Computed values

| Crystal | Symmetry | Functional | Result |
|---|---|---|---|
| Ir2TaIn | P4/mmm, No. 123 | r2SCAN | magnitude of the Ta quadrupole coupling constant 185 MHz; highest NQR transition frequency for Ta 39.7 MHz |
| Mn4NiIrAl2 | P-4m2, No. 115 | r2SCAN | magnitude of the Ir quadrupole coupling constant 76.3 MHz; highest NQR transition frequency for Ir 38.1 MHz |
| Mg3VIr4 | P4/mmm, No. 123 | r2SCAN | magnitude of the Ir quadrupole coupling constant 68.7 MHz; highest NQR transition frequency for Ir 38.4 MHz |
| La2Y3Ni2 | C2/m, No. 12 | r2SCAN | magnitude of the Ni quadrupole coupling constant 20.1 MHz; highest NQR transition frequency for Ni 11.2 MHz |
| Ti4CuAu | P4/mmm, No. 123 | r2SCAN | magnitude of the Au quadrupole coupling constant 227 MHz; highest NQR transition frequency for Au 114 MHz |
| TiNiRhAu | Pmmm, No. 47 | r2SCAN | magnitude of the Au quadrupole coupling constant 143 MHz; highest NQR transition frequency for Au 72.3 MHz |
| MgPd6Au2 | P4_2/mnm, No. 136 | r2SCAN | magnitude of the Au quadrupole coupling constant 86.4 MHz; highest NQR transition frequency for Au 43.5 MHz |
| Sr6MgPd | Amm2, No. 38 | r2SCAN | magnitude of the Pd quadrupole coupling constant 76.7 MHz; highest NQR transition frequency for Pd 23.0 MHz |
| BaSrCa2Pd | P4/mmm | r2SCAN | magnitude of the Sr quadrupole coupling constant 65.4 MHz; highest NQR transition frequency for Sr 10.9 MHz; (Vxx − Vyy)/Vzz at the Ca site 0.06 |
| Tl2AgHgCl6 | C2/m, No. 12 | r2SCAN+rVV10 | magnitude of the Hg quadrupole coupling constant 407 MHz; highest NQR transition frequency for Hg 205 MHz |
| ZrIrPtCu | Pmmm, No. 47 | r2SCAN | magnitude of the Ir quadrupole coupling constant 373 MHz; highest NQR transition frequency for Ir 202 MHz; zz component of the Pt electric-field-gradient tensor in its principal axis system 21.8 ×10²¹ V/m²; (Vxx − Vyy)/Vzz at the Pt site 0.05 |
| MgIr2In4 | R-3m, No. 166 | r2SCAN | magnitude of the Ir quadrupole coupling constant 42.3 MHz; highest NQR transition frequency for Ir 21.2 MHz |